Calculated properties

omeiite (OsAs2), (101) surface, top layer As, then Os, from the bulk band edges
functional: hybrid DFT (HSE06)
electron affinity: 3.92 eV

H1 Na1 O1 (001) (space group P2_1/m), top layer H, then O, from the bulk band edges
functional: r²SCAN+rVV10
electron affinity: 0.01 eV